Q: What does r²SCAN give for ordered WS0.75Se1.25 (space group P3m1, trigonal) (P3m1 site ordering, fraction of unlike pairs = 25%) (remark: doubtful: it includes the strain energy of another functional's geometry)?
A: The energy per atom referenced to the P3m1-ordered phase with 30% unlike pairs is 2.767 meV per atom.